{"compound": "Wulff shape of rutile (P42/mnm) GeO2", "system": "bare, built from the faces (001), (100), (101), (110)", "method": "r2SCAN+rVV10", "remark": "not checked against measurements", "area share of the (110) faces [%]": 35, "area share of the (101) faces [%]": 36, "area share of the (100) faces [%]": 29, "area share of the (001) faces [%]": 0.0}